compound; symmetry; case; functional; result
alpha-quartz GeO2; P3_121; Cd_{Ge}, substitution level 1/9; r2SCAN; "unit-cell edge length c 5.634 Å; mean distance between the dopant and its 4 nearest neighbours 2.123 Å; volume change per atom 3.920 %"
LaAlWO6; P312; (11-20) slab, thickness t = 5.1 Å; PET-OMat-S (machine-learned potential); surface energy σ 0.92 J m-2
Nb5SnGe2; Fmmm; neutral Nb_{Sn}, vs. pure elements, 32 atoms/cell; r²SCAN+D3(BJ)-ATM; formation energy 2.22 eV
K2NaBi; P63/mmc; -; PET-OMAD-S (machine-learned potential); frequency of the lowest Γ-point optical mode (negative values denote imaginary frequencies) 31.39 cm⁻¹